Calculated properties

1. stannite-type Cu$_2$CdSiTe$_4$, substitutional scandium impurity at the cadmium site, 1 in 4: GGA-PBEsol (remark: doubtful) cell spin magnetic moment 0.259 Bohr magnetons, largest atomic spin magnetic moment 0.118 Bohr magnetons
2. Y2Ni2O7 [Fd-3m], neutral Y vacancy, 44-atom cell: r²SCAN cell spin magnetic moment 3 Bohr magnetons, largest atomic spin magnetic moment 0.446 Bohr magnetons
3. GaSb, substitutional tantalum impurity at the gallium site, 12.5% Ta: PBEsol+SOC (remark: doubtful: the moment doesn't fit the electron count, so bands are partly filled on this k-mesh) cell spin magnetic moment 1.627 Bohr magnetons, largest atomic spin magnetic moment 0.840 Bohr magnetons, highest atom-resolved orbital moment m$_L$ in absolute value 0.194 Bohr magnetons
4. tetragonal LaVO4 [I41/amd], Au substituting for V, 1 in 6: r²SCAN cell spin magnetic moment 2 Bohr magnetons, largest atomic spin magnetic moment 0.389 Bohr magnetons
5. hexagonal perovskite Ba$_3$CaRu$_2$O$_9$, substitutional fluorine impurity at the oxygen site (next to 1 Ru), 1 in 18: r²SCAN (remark: not the ground state; doubtful: the moment doesn't fit the electron count, so bands are partly filled on this k-mesh) cell spin magnetic moment 7.456 Bohr magnetons, largest atomic spin magnetic moment 1.417 Bohr magnetons
6. ilmenite LiNbO$_3$, substitutional lead impurity at the niobium site, 1 in 8: TASK cell spin magnetic moment 1 Bohr magnetons, largest atomic spin magnetic moment 0.153 Bohr magnetons
7. IrN$_2$ [P2$_1$/c, No. 14], substitutional platinum impurity at the iridium site, 1 in 12: GGA-PBEsol (remark: doubtful: the cell isn't fully relaxed) cell spin magnetic moment 0.969 Bohr magnetons, largest atomic spin magnetic moment 0.261 Bohr magnetons
8. CrPd$_6$Zn [Pmmm, No. 47], substitutional nickel impurity at the palladium site (next to 2 Cr, 8 Pd and 2 Zn), 1 in 24: BEEF-vdW (remark: doubtful) cell spin magnetic moment 0.810 Bohr magnetons
9. ordered InP$_{0.75}$Sb$_{0.25}$ [Pmm2, No. 25], neutral missing antimony atom, 32-atom cell: r²SCAN+D3(BJ)-ATM cell spin magnetic moment 0.994 Bohr magnetons
10. In4Al4PAs7 [R3m], neutral In vacancy (site 1 of 4), 48-atom cell: GGA-PBEsol (remark: doubtful) cell spin magnetic moment 0.141 Bohr magnetons, largest atomic spin magnetic moment 0.035 Bohr magnetons
11. FeOBr [P2/c, No. 13], neutral missing iron atom, 24-atom cell: SOGGA cell spin magnetic moment 2.001 Bohr magnetons, largest atomic spin magnetic moment 3.649 Bohr magnetons
12. LiNbO3-type MgTiO$_3$ [R3c, No. 161], substitutional phosphorus impurity at the magnesium site, 1 in 8: MS0 cell spin magnetic moment 0.999 Bohr magnetons, largest atomic spin magnetic moment 0.238 Bohr magnetons